Relaxed structures from a DFT study of these cases:
- a Ga vacancy with added 3 H near the interface of Al2O3 on GaN(0001)
- a Ga vacancy near the interface of Al2O3 on GaN(0001)

They can include metastable forms and reference structures, such as a clean host or a free molecule. Learned potentials proposed many of the starting structures, and made any amorphous part.

A periodic cell (Al52Ga74H7N75O79), relaxed in r2SCAN:
287
Lattice="11.4785 0 0 -0.4415 11.47 0 -0.3313 -0.3754 23.6772" pbc="T T T"
N 7.823 5.477 0.03
N 8.702 2.44 0.121
N 2.488 3.989 0.059
N 10.914 4.769 0.13
N 6.922 8.538 0.138
N 0.757 10.079 0.055
N 6.5 0.156 0.221
N 0.298 1.675 0.187
N 4.712 6.247 0.174
N 1.643 7.046 0.239
N 3.859 9.342 0.169
N 10.003 7.813 0.29
N 9.112 10.877 0.277
Ga 5.12 1.464 0.67
Ga 2.121 2.182 0.695
Ga 7.316 3.724 0.677
Ga 4.271 4.449 0.747
Ga 2.511 10.609 0.75
Ga 10.437 2.993 0.775
Ga 1.192 5.226 0.792
Ga 9.533 5.986 0.804
Ga 6.523 6.732 0.768
Ga 3.441 7.555 0.815
Ga 0.302 8.34 0.831
Ga 5.625 9.811 0.809
Ga 10.923 11.327 0.801
Ga 8.258 0.714 0.851
Ga 8.643 9.072 0.88
N 5.154 1.435 2.656
N 2.082 2.195 2.663
N 10.47 2.963 2.719
N 7.362 3.721 2.671
N 4.278 4.479 2.705
N 1.201 5.254 2.73
N 9.579 6.004 2.747
N 6.502 6.778 2.723
N 3.408 7.553 2.745
N 5.617 9.847 2.745
N 2.514 10.614 2.706
N 10.921 11.369 2.738
N 8.253 0.685 2.775
N 0.324 8.32 2.759
N 8.69 9.084 2.799
Ga 3.403 0.931 3.336
Ga 5.61 3.208 3.334
Ga 6.474 0.175 3.361
Ga 0.326 1.693 3.354
Ga 8.694 2.479 3.367
Ga 2.52 3.97 3.357
Ga 10.916 4.743 3.378
Ga 7.809 5.49 3.36
Ga 4.734 6.263 3.352
Ga 1.646 7.034 3.385
Ga 10.028 7.793 3.381
Ga 6.922 8.56 3.398
Ga 3.843 9.346 3.364
Ga 0.767 10.102 3.393
Ga 9.145 10.878 3.391
N 6.49 0.179 5.309
N 3.403 0.937 5.293
N 0.326 1.697 5.309
N 8.713 2.471 5.321
N 5.621 3.222 5.295
N 2.522 3.982 5.311
N 10.925 4.746 5.323
N 7.824 5.51 5.307
N 4.739 6.285 5.301
N 1.649 7.037 5.323
N 10.04 7.802 5.323
N 6.937 8.583 5.337
N 3.849 9.351 5.308
N 0.764 10.102 5.333
N 9.156 10.883 5.335
Ga 5.163 1.447 5.947
Ga 4.294 4.501 5.929
Ga 6.508 6.788 5.948
Ga 11.369 -0.084 5.962
Ga 8.258 0.685 5.95
Ga 2.086 2.204 5.966
Ga 10.483 2.969 5.966
Ga 7.383 3.737 5.96
Ga 1.206 5.263 5.985
Ga 9.592 6.017 5.956
Ga 3.413 7.563 5.951
Ga 0.328 8.306 5.973
Ga 8.721 9.084 5.953
Ga 5.61 9.868 5.957
Ga 2.533 10.625 5.951
N -0.091 -0.085 7.92
N 8.263 0.684 7.907
N 5.157 1.456 7.896
N 2.086 2.206 7.928
N 10.492 2.962 7.926
N 7.396 3.739 7.915
N 4.303 4.519 7.872
N 1.206 5.266 7.937
N 9.6 6.009 7.891
N 6.533 6.808 7.891
N 3.427 7.582 7.884
N 0.344 8.307 7.909
N 8.74 9.095 7.89
N 5.614 9.895 7.906
N 2.536 10.633 7.896
Ga 8.723 2.457 8.547
Ga 5.613 3.239 8.509
Ga 2.554 4 8.541
Ga 4.755 6.312 8.503
Ga 6.955 8.613 8.488
Ga 3.849 9.356 8.542
Ga 0.789 10.074 8.516
Ga 9.165 10.883 8.503
Ga 6.488 0.213 8.562
Ga 3.406 0.929 8.569
Ga 0.326 1.694 8.576
Ga 10.909 4.761 8.57
Ga 7.847 5.534 8.565
Ga 1.677 7.066 8.635
Ga 10.067 7.781 8.582
N 5.609 3.246 10.445
N 4.821 6.327 10.427
N 6.943 8.68 10.428
N 6.464 0.275 10.533
N 3.38 0.914 10.537
N 8.735 2.442 10.505
N 2.597 3.971 10.496
N 10.9 4.752 10.547
N 7.835 5.511 10.536
N 1.79 7.01 10.524
N 9.981 7.761 10.456
N 3.854 9.379 10.495
N 0.837 10.109 10.48
N 9.183 10.888 10.466
N 0.31 1.66 10.583
H 0.603 9.149 10.777
Ga 8.778 9.066 10.889
Ga 7.376 3.719 11.037
Ga 1.242 5.304 10.996
Ga 5.617 9.929 11.047
Ga 2.099 2.226 11.136
Ga 4.362 4.577 11.054
Ga 6.545 6.864 11.056
Ga 3.471 7.573 11.106
Ga -0.527 11.292 11.062
Ga 8.267 0.666 11.173
Ga 5.094 1.542 11.18
Ga 10.463 2.976 11.154
Ga 9.604 6.093 11.199
Ga 2.559 10.603 11.216
H 8.391 0.431 12.715
O 1.192 5 12.834
O 6.666 7.385 12.842
O 7.273 3.291 12.853
O 4.845 4.785 12.909
O 4.002 7.529 12.92
O 9.019 9.112 12.908
O 5.422 10.016 12.891
O 4.64 1.995 13.001
O 1.818 2.372 12.975
O -0.225 10.762 13.036
O 10.385 3.085 13.133
O 9.188 6.262 13.099
O 2.599 10.796 13.132
H 8.633 9.967 13.165
H 11.254 0.046 13.457
Al 8.183 7.674 13.678
O 0.177 7.765 13.656
Al 5.612 3.327 13.76
Al 0.596 3.557 13.777
Al 5.394 8.399 13.816
Al 8.686 3.077 13.926
Al 4.191 6.082 13.922
Al 4.242 10.879 13.948
Al 1.017 6.332 13.963
Al 3.005 2.346 14.325
Al 10.738 9.098 14.315
Al 1.299 11.156 14.457
O 8.694 1.499 14.792
Al 9.695 5.835 14.817
O 2.61 6.139 14.762
O -0.11 5.133 14.875
O 7.013 8.652 14.879
O 5.566 0.522 15.006
O 4.164 3.57 14.997
O 8.681 4.435 15.035
O 4.357 9.432 15.002
O 0.394 0.78 15.082
O 5.283 6.805 15.104
O 9.42 7.649 15.146
O 9.462 10.329 15.127
O 3.084 0.727 15.222
O 6.677 3.053 15.249
O 1.512 3.067 15.28
Al 10.13 0.608 15.437
O 0.725 9.694 15.352
Al 7.033 1.284 15.61
Al 7.984 9.748 15.921
Al 6.504 7.456 16.332
Al 7.375 4.348 16.395
O 7.789 -0.228 16.51
Al 4.508 0.868 16.523
Al 2.578 6.54 16.469
Al 0.751 2.063 16.619
Al 4.248 3.915 16.73
Al 0.036 5.188 16.698
O 0.853 6.745 16.731
Al 4.087 9.239 16.688
O 10.42 1.605 16.825
O 7.521 6.122 16.79
O 2.688 8.242 16.813
O 9.921 5.84 16.861
Al 0.925 8.785 16.889
Al 9.336 7.53 17.108
O 6.14 1.454 17.227
O 7.898 8.589 17.203
O 3.772 2.333 17.313
O 5.803 4.366 17.418
O 3.144 5.183 17.42
O 5.273 8.136 17.435
O 10.646 8.782 17.373
O 0.282 3.667 17.501
O 3.965 10.799 17.495
O 8.534 3.785 17.687
Al 7.136 0.366 18.078
O 1.542 1.345 18.076
Al 9.517 2.429 18.057
O 1.458 9.724 18.444
Al 8.927 5.351 18.587
O 8.503 1.153 18.763
Al 3.284 2.279 19.013
O 9.497 7.114 18.96
Al 10.286 9.371 19.014
Al 1.546 -0.083 19.133
Al 4.998 7.662 19.126
Al 5.82 4.584 19.213
O 5.917 10.75 19.227
O -0.633 11.059 19.204
Al 0.297 3.507 19.379
O 2.135 3.636 19.427
O 10.627 4.937 19.37
Al 2.862 5.307 19.395
O 4.581 5.981 19.406
O 1.567 6.598 19.419
O 8.714 10.129 19.429
Al 4.093 10.63 19.41
O 10.573 2.208 19.469
O 3.671 8.8 19.484
O 3.358 0.545 19.612
Al 9.877 0.504 19.711
O 4.779 3.202 19.717
O 7.477 5.091 19.705
Al 1.842 8.396 19.668
Al -0.358 6.631 19.792
Al 7.131 9.623 19.825
O 6.462 8.054 19.941
O -0.02 8.441 20.026
O 1.526 -0.33 21.113
O 0.481 3.643 21.3
O 2.988 5.147 21.312
O 3.942 10.596 21.343
O 9.326 0.629 21.426
O 6.697 2.032 21.358
O 5.752 4.744 21.537
O 10.692 6.281 21.535
O 1.941 8.608 21.474
O 3.346 2.246 21.552
Al 5.206 2.898 21.577
O 8.922 3.818 21.587
Al 7.558 5.096 21.626
O 7.218 9.73 21.608
Al 3.104 0.424 21.684
O 7.97 6.891 21.715
O 4.777 7.613 21.723
Al 2.19 3.627 21.839
O 10.008 9.246 21.784
Al 0.411 9.583 21.807
Al 8.31 2.11 21.921
Al 10.549 4.495 21.937
Al 6.588 8.05 21.884
Al 4.436 5.869 21.999
Al 3.593 8.965 21.99
Al 9.572 7.507 22.147
Al 8.729 10.459 22.133
H -0.063 1.279 22.843
H 6.205 -0.242 22.877
H 1.314 6.698 22.897
N 3.049 0.489 23.65
N 5.22 2.844 23.645

A periodic cell (Al52Ga74H7N75O79, charge +6), relaxed in r2SCAN:
287
Lattice="11.4785 0 0 -0.4415 11.47 0 -0.3313 -0.3754 23.6772" pbc="T T T"
N 7.877 5.499 0.041
N 8.759 2.459 0.089
N 2.541 4.016 0.085
N 0.816 10.089 0.052
N 6.556 0.18 0.228
N 0.353 1.699 0.188
N 10.965 4.795 0.162
N 4.764 6.267 0.166
N 6.982 8.559 0.161
N 3.925 9.367 0.221
N 1.697 7.074 0.274
N 10.062 7.841 0.302
N 9.178 10.903 0.274
Ga 5.181 1.489 0.669
Ga 2.171 2.205 0.695
Ga 7.372 3.738 0.657
Ga 4.329 4.476 0.745
Ga 2.564 10.636 0.748
Ga 8.313 0.742 0.831
Ga 10.484 3.009 0.766
Ga 1.244 5.255 0.807
Ga 9.584 6.019 0.812
Ga 6.567 6.756 0.765
Ga 3.5 7.574 0.823
Ga 0.355 8.367 0.848
Ga 5.693 9.841 0.827
Ga 10.987 11.351 0.784
Ga 8.702 9.099 0.877
N 5.196 1.469 2.664
N 2.119 2.23 2.672
N 10.502 2.993 2.722
N 7.401 3.748 2.667
N 4.317 4.514 2.714
N 6.534 6.811 2.731
N 2.551 10.65 2.723
N 10.963 11.406 2.743
N 8.289 0.723 2.768
N 1.239 5.285 2.75
N 9.615 6.043 2.78
N 3.452 7.584 2.766
N 0.359 8.356 2.809
N 8.731 9.117 2.824
N 5.659 9.885 2.769
Ga 3.442 0.973 3.316
Ga 0.362 1.734 3.334
Ga 5.646 3.241 3.316
Ga 2.562 4 3.344
Ga 7.83 5.517 3.331
Ga 4.774 6.293 3.347
Ga 3.883 9.381 3.347
Ga 6.514 0.214 3.353
Ga 8.728 2.511 3.353
Ga 10.955 4.766 3.353
Ga 1.696 7.058 3.367
Ga 10.056 7.83 3.376
Ga 6.951 8.591 3.379
Ga 0.805 10.154 3.377
Ga 9.179 10.927 3.353
N 6.513 0.221 5.328
N 3.422 0.992 5.296
N 0.347 1.748 5.319
N 8.733 2.513 5.336
N 5.635 3.266 5.295
N 2.541 4.024 5.321
N 10.953 4.775 5.326
N 7.825 5.548 5.303
N 4.768 6.329 5.323
N 1.688 7.064 5.339
N 6.946 8.626 5.347
N 3.869 9.393 5.323
N 9.169 10.947 5.325
N 10.051 7.849 5.429
N 0.785 10.168 5.378
Ga 11.356 -0.006 5.918
Ga 8.272 0.734 5.947
Ga 5.182 1.496 5.92
Ga 7.388 3.773 5.927
Ga 4.309 4.543 5.907
Ga 9.589 5.992 5.87
Ga 6.53 6.835 5.939
Ga 3.453 7.606 5.929
Ga 0.397 8.352 5.856
Ga 8.689 9.189 5.883
Ga 5.625 9.914 5.944
Ga 2.583 10.692 5.904
Ga 2.105 2.253 5.952
Ga 10.5 3.005 5.955
Ga 1.226 5.287 5.959
N 8.284 0.711 7.939
N 5.152 1.502 7.886
N 2.082 2.268 7.945
N 7.391 3.797 7.902
N 4.29 4.578 7.873
N 9.591 6.037 7.881
N 6.555 6.881 7.924
N 3.429 7.634 7.908
N 0.366 8.364 7.942
N 8.732 9.191 7.916
N 5.613 9.928 7.93
N 2.544 10.699 7.921
N 11.36 -0.012 7.95
N 10.498 3.02 7.953
N 1.194 5.319 7.961
Ga 10.03 7.848 7.978
Ga 0.775 10.18 8.209
Ga 6.483 0.261 8.519
Ga 8.709 2.512 8.497
Ga 5.602 3.289 8.458
Ga 2.553 4.053 8.538
Ga 7.833 5.571 8.535
Ga 4.773 6.353 8.469
Ga 1.702 7.083 8.532
Ga 6.966 8.683 8.51
Ga 3.848 9.414 8.527
Ga 3.408 1.014 8.561
Ga 0.339 1.757 8.593
Ga 10.903 4.809 8.561
Ga 9.179 10.947 8.6
N 5.561 3.307 10.395
N 4.811 6.388 10.41
N 10.096 7.642 10.407
N 6.427 0.316 10.486
N 3.348 1.025 10.545
N 8.69 2.533 10.459
N 2.562 4.084 10.525
N 7.797 5.568 10.537
N 1.804 7.028 10.537
N 6.974 8.77 10.492
N 3.774 9.459 10.518
N 0.323 1.767 10.608
N 10.856 4.826 10.597
N 9.229 10.992 10.624
H 1.175 7.723 10.916
Ga 7.283 3.735 11.018
O 0.77 10.425 11.019
Ga 10.423 2.983 11.107
Ga 4.353 4.629 11.053
Ga 1.207 5.286 11.134
Ga 6.522 6.926 11.07
Ga 3.559 7.64 11.112
N 10.78 8.171 11.088
Ga 5.554 10.015 11.062
Ga 8.168 0.818 11.151
Ga 5.106 1.602 11.153
Ga 2.098 2.34 11.197
Ga 2.659 10.793 11.302
Ga 8.413 9.528 11.444
H 0.543 9.557 11.373
Ga 11.242 0.192 11.521
Ga 9.383 5.574 11.536
H 8.216 0.554 12.675
O 7.241 3.371 12.838
O 6.656 7.431 12.819
O 4.763 1.89 12.947
O 4.762 4.757 12.9
O 0.977 5.137 12.945
O 3.946 7.572 12.906
O 5.401 10.047 12.915
O 1.738 2.538 13.024
O 10.263 2.99 13.045
O 9.212 8.884 12.968
O 9.012 6.062 13.245
O 2.564 10.879 13.234
O -0.064 0.097 13.504
Al 8.162 7.618 13.738
Al 5.54 3.28 13.755
Al 0.347 3.642 13.785
O 0.393 7.858 13.763
H 1.221 8.364 13.792
Al 8.576 2.862 13.905
Al 4.121 6.083 13.886
Al 5.373 8.377 13.863
Al 4.244 10.856 14.007
Al 1.586 -0.222 14.303
Al 0.871 6.203 14.406
Al 2.732 2.55 14.507
Al 10.5 8.965 14.535
O 8.548 1.229 14.689
O 11.012 5.04 14.837
O 2.61 6.114 14.76
Al 10.124 0.426 14.938
O 7.021 8.56 14.875
O 4.112 3.549 15.029
O 5.178 6.844 15.029
O 4.337 9.417 15.031
Al 9.26 5.618 15.077
O 5.196 0.599 15.165
O 6.629 2.892 15.183
O 8.896 3.897 15.232
O 9.587 7.535 15.182
O 1.298 3.31 15.333
O 0.595 9.866 15.288
O 9.387 10.197 15.275
O 2.224 1.015 15.383
Al 6.909 1.113 15.579
O 7.531 5.846 15.769
Al 7.905 9.59 16.028
Al 6.513 7.247 16.196
O 10.826 1.358 16.262
Al 7.427 4.073 16.376
O 0.803 6.388 16.392
O 6.98 10.973 16.423
Al 2.541 6.503 16.494
Al -0.136 4.936 16.626
Al 1.013 2.01 16.654
Al 4.096 9.159 16.739
Al 4.637 0.891 16.848
Al 4.336 3.944 16.773
O 2.547 8.258 16.751
Al 1.004 9.212 16.945
O 9.78 5.746 17.031
O 7.947 8.219 17.14
Al 9.581 7.524 17.225
O 6.267 1.474 17.292
O 3.786 2.357 17.364
O 5.929 4.429 17.411
O 3.234 5.202 17.423
O 5.301 7.981 17.361
O 10.818 8.813 17.393
O 0.015 3.43 17.493
O 4.017 10.746 17.54
Al 9.879 2.31 17.705
O 8.619 3.597 17.732
Al 7.27 0.287 18.034
O 8.844 0.934 18.243
O 1.575 1.398 18.236
O 1.605 9.864 18.487
Al 9.09 5.066 18.715
O 9.758 7.284 19.045
Al 3.315 2.324 19.137
Al 5.092 7.649 19.11
Al 10.31 9.249 19.155
Al 1.579 -0.046 19.28
Al 5.897 4.614 19.27
O 1.665 6.651 19.319
O 8.714 10.072 19.317
O 6 10.808 19.261
O -0.576 10.963 19.276
O 10.595 2.124 19.381
O 2.125 3.697 19.35
O 10.774 4.94 19.391
Al 2.924 5.325 19.397
O 4.651 5.985 19.42
O 3.774 8.806 19.399
Al 0.321 3.414 19.453
Al 4.179 10.635 19.47
Al 9.916 0.451 19.601
O 3.473 0.57 19.637
O 4.818 3.252 19.703
O 7.58 5.125 19.669
Al 1.978 8.439 19.675
Al -0.182 6.654 19.846
O 6.534 8.066 19.935
Al 7.166 9.648 19.884
O 0.177 8.492 20.105
O 1.619 -0.307 21.153
O 9.303 0.618 21.31
O 6.766 2.097 21.297
O 0.522 3.584 21.329
O 3.027 5.158 21.301
O 4.029 10.595 21.366
O 3.372 2.284 21.499
O 5.829 4.78 21.494
O 2.086 8.617 21.487
Al 5.271 2.931 21.575
O 9 3.853 21.567
O 10.799 6.291 21.56
O 7.279 9.736 21.642
Al 3.194 0.443 21.708
Al 7.633 5.12 21.669
O 8.045 6.901 21.72
O 4.855 7.635 21.733
O 10.053 9.256 21.726
Al 0.508 9.565 21.787
Al 8.373 2.127 21.879
Al 2.231 3.652 21.886
Al 6.659 8.054 21.905
Al 10.623 4.508 21.978
Al 4.486 5.894 21.983
Al 9.647 7.519 22.148
Al 3.696 8.983 22.058
Al 8.793 10.485 22.127
H 0.004 1.309 22.843
H 6.255 -0.232 22.884
H 1.362 6.734 22.931
N 5.272 2.868 23.627
N 3.112 0.521 23.66

A periodic cell (Al52Ga74H7N75O79, charge +6), relaxed in r2SCAN:
287
Lattice="11.4785 0 0 -0.4415 11.47 0 -0.3313 -0.3754 23.6772" pbc="T T T"
N 7.894 5.49 0.046
N 8.768 2.459 0.103
N 2.551 4.005 0.084
N 0.833 10.074 0.052
N 6.575 0.183 0.245
N 0.366 1.692 0.177
N 10.98 4.787 0.152
N 4.786 6.264 0.156
N 7.014 8.55 0.172
N 3.979 9.38 0.25
N 1.721 7.068 0.263
N 10.082 7.835 0.303
N 9.186 10.893 0.265
Ga 5.199 1.493 0.68
Ga 2.186 2.197 0.69
Ga 7.379 3.735 0.668
Ga 4.339 4.475 0.739
Ga 8.329 0.745 0.845
Ga 10.498 3.006 0.762
Ga 1.258 5.247 0.799
Ga 9.6 6.005 0.813
Ga 6.584 6.75 0.766
Ga 3.526 7.575 0.806
Ga 0.374 8.346 0.846
Ga 2.603 10.637 0.762
Ga 10.993 11.349 0.765
Ga 8.724 9.091 0.885
Ga 5.741 9.844 0.857
N 5.203 1.468 2.669
N 2.124 2.224 2.663
N 10.509 2.991 2.717
N 7.405 3.746 2.671
N 4.321 4.51 2.706
N 1.243 5.28 2.741
N 6.542 6.807 2.731
N 3.459 7.582 2.749
N 2.557 10.648 2.723
N 10.967 11.4 2.726
N 8.298 0.721 2.774
N 9.622 6.039 2.774
N 0.367 8.351 2.8
N 8.74 9.114 2.825
N 5.675 9.885 2.787
Ga 3.448 0.974 3.316
Ga 0.368 1.731 3.322
Ga 5.649 3.242 3.318
Ga 2.565 3.995 3.335
Ga 7.838 5.513 3.332
Ga 4.776 6.289 3.336
Ga 3.891 9.374 3.338
Ga 6.521 0.218 3.36
Ga 8.735 2.512 3.353
Ga 10.96 4.763 3.353
Ga 1.706 7.051 3.354
Ga 10.062 7.824 3.371
Ga 6.961 8.583 3.384
Ga 0.809 10.151 3.368
Ga 9.186 10.923 3.351
N 6.506 0.226 5.326
N 3.42 0.992 5.29
N 0.344 1.748 5.302
N 8.729 2.514 5.329
N 5.632 3.265 5.293
N 2.536 4.018 5.309
N 10.944 4.776 5.324
N 7.827 5.546 5.3
N 4.758 6.324 5.305
N 1.686 7.057 5.319
N 6.939 8.623 5.347
N 3.861 9.389 5.306
N 9.162 10.947 5.321
N 10.042 7.85 5.407
N 0.78 10.166 5.368
Ga 0.388 8.34 5.829
Ga 11.349 -0.002 5.898
Ga 8.262 0.739 5.94
Ga 5.175 1.499 5.924
Ga 2.099 2.248 5.946
Ga 10.495 3.001 5.948
Ga 7.384 3.773 5.927
Ga 4.303 4.54 5.898
Ga 1.222 5.282 5.947
Ga 9.585 6.001 5.874
Ga 6.518 6.824 5.923
Ga 3.448 7.602 5.915
Ga 8.683 9.186 5.876
Ga 5.611 9.918 5.928
Ga 2.585 10.692 5.888
N 11.353 -0.013 7.929
N 8.259 0.722 7.927
N 5.134 1.506 7.889
N 2.067 2.26 7.934
N 10.486 3.008 7.938
N 7.381 3.8 7.898
N 4.278 4.572 7.857
N 1.182 5.314 7.94
N 9.581 6.06 7.893
N 6.525 6.862 7.892
N 3.414 7.633 7.884
N 0.355 8.358 7.892
N 8.702 9.197 7.911
N 5.577 9.938 7.904
N 2.533 10.7 7.904
Ga 10.017 7.87 7.994
Ga 0.765 10.169 8.128
Ga 6.909 8.666 8.447
Ga 6.461 0.26 8.515
Ga 8.697 2.518 8.498
Ga 5.59 3.293 8.461
Ga 2.542 4.046 8.516
Ga 10.887 4.8 8.54
Ga 7.817 5.578 8.527
Ga 4.746 6.346 8.461
Ga 1.687 7.083 8.505
Ga 3.82 9.407 8.523
Ga 3.389 1.01 8.568
Ga 0.329 1.751 8.595
Ga 9.165 10.97 8.56
N 5.547 3.313 10.397
N 4.763 6.38 10.396
N 10.369 8.319 10.432
N 6.849 8.727 10.405
N 6.398 0.306 10.486
N 8.677 2.547 10.459
N 2.541 4.08 10.491
N 10.836 4.786 10.54
N 7.799 5.592 10.513
N 1.754 7.05 10.493
N 3.711 9.446 10.511
N 3.308 1.002 10.553
N 0.315 1.725 10.614
N 9.205 11.051 10.579
H 1.138 7.768 10.851
Ga 7.276 3.762 11.01
Ga 1.174 5.292 11.037
Ga 5.479 10.004 11.046
Ga 10.425 2.967 11.116
Ga 4.319 4.626 11.059
Ga 6.474 6.894 11.061
Ga 3.503 7.623 11.122
Ga 8.133 0.851 11.155
Ga 5.073 1.606 11.16
Ga 2.077 2.348 11.202
N 10.475 7.562 11.224
Ga 8.283 9.572 11.164
O 0.705 10.242 11.312
Ga 2.594 10.767 11.328
Ga 11.252 0.145 11.543
Ga 9.401 5.58 11.512
H 0.601 9.574 12.021
H 8.189 0.57 12.671
O 7.252 3.431 12.835
O 0.913 5.228 12.845
O 6.564 7.349 12.818
O 8.801 8.988 12.818
O 4.751 1.964 12.938
O 4.68 4.774 12.906
O 3.85 7.518 12.923
O 5.373 9.983 12.893
O 1.751 2.678 13.011
O 10.28 3.1 13.044
O 8.965 6.029 13.207
O 2.605 10.944 13.237
O -0.014 0.199 13.509
H 9.026 9.678 13.49
Al 5.552 3.333 13.742
Al 8.079 7.555 13.727
Al 0.357 3.773 13.801
O 0.257 8.04 13.816
Al 8.598 2.929 13.912
Al 3.981 6.049 13.948
Al 5.303 8.309 13.851
Al 4.253 10.813 14.001
Al 0.823 6.449 14.115
Al 1.646 -0.169 14.321
Al 2.735 2.64 14.493
O 8.616 1.265 14.657
O 2.428 6.122 14.825
Al 10.186 0.426 14.887
O -0.379 5.284 14.901
O 6.945 8.511 14.877
O 4.134 3.616 15.045
O 4.322 9.386 15.024
O 5.253 0.579 15.108
O 6.69 2.902 15.147
Al 9.271 5.7 15.07
O 5.088 6.799 15.055
O 9.403 7.554 15.082
Al 10.778 8.838 15.07
O 9.412 10.143 15.066
O 8.992 3.954 15.237
O 1.265 3.352 15.334
O 2.293 1.112 15.361
Al 6.96 1.102 15.522
O 0.75 10.079 15.465
O 7.493 5.821 15.727
Al 7.945 9.52 15.951
Al 6.475 7.209 16.175
O 10.865 1.298 16.258
Al 7.465 4.073 16.349
O 7.075 10.954 16.34
Al 1.037 2.005 16.627
Al 2.448 6.432 16.583
Al -0.159 4.958 16.681
Al 4.107 9.115 16.725
Al 4.658 0.871 16.784
Al 4.389 3.944 16.795
O 2.584 8.2 16.798
O -0.533 8.578 16.863
Al 1.118 9.217 16.988
O 9.695 5.766 17.131
O 0.837 6.245 17.072
O 6.301 1.429 17.229
O 7.983 8.248 17.165
O 3.826 2.34 17.347
O 5.989 4.403 17.426
Al 9.591 7.547 17.367
O 5.339 7.978 17.369
O -0.027 3.393 17.487
O 3.333 5.202 17.469
O 3.986 10.732 17.495
Al 9.927 2.232 17.663
O 8.622 3.481 17.688
Al 7.314 0.24 17.956
O 8.883 0.878 18.211
O 1.567 1.357 18.221
O 1.581 9.808 18.576
Al 9.084 4.864 18.703
Al 3.325 2.312 19.098
Al 5.133 7.648 19.109
O 9.959 7.559 19.112
O 5.982 10.828 19.193
Al 1.567 -0.065 19.308
O 2.129 3.678 19.334
Al 5.918 4.603 19.274
O 10.591 2.11 19.387
Al 0.321 3.409 19.434
O 10.746 4.946 19.418
Al 2.967 5.301 19.409
O 3.826 8.82 19.403
O 8.658 10.135 19.437
Al 4.179 10.649 19.429
O -0.593 10.915 19.41
O 4.699 5.992 19.467
O 1.742 6.657 19.516
Al 9.893 0.453 19.625
O 3.476 0.571 19.63
O 4.814 3.257 19.694
O 7.616 5.085 19.664
Al 2.058 8.426 19.765
Al 10.204 9.268 19.756
Al -0.094 6.651 19.866
O 6.577 8.074 19.935
Al 7.09 9.697 19.918
O 0.286 8.534 20.36
O 1.689 -0.301 21.188
O 9.284 0.633 21.339
O 6.766 2.097 21.303
O 0.54 3.572 21.318
O 3.078 5.107 21.311
O 4.107 10.635 21.357
O 3.411 2.279 21.522
O 5.857 4.763 21.494
Al 5.273 2.931 21.576
O 9.012 3.836 21.571
O 10.807 6.272 21.564
O 2.262 8.629 21.559
O 9.849 9.203 21.617
Al 3.26 0.456 21.709
Al 7.648 5.095 21.681
O 8.047 6.872 21.717
O 7.143 9.786 21.679
O 4.913 7.63 21.75
Al 8.367 2.128 21.897
Al 2.249 3.632 21.886
Al 6.688 8.044 21.912
Al 0.746 9.564 21.86
Al 10.639 4.492 21.964
Al 4.518 5.888 21.968
Al 3.845 9.03 22.096
Al 8.688 10.498 22.129
Al 9.643 7.472 22.16
H 0.014 1.306 22.833
H 6.271 -0.235 22.901
H 1.384 6.72 22.919
N 5.286 2.868 23.634
N 3.137 0.515 23.665
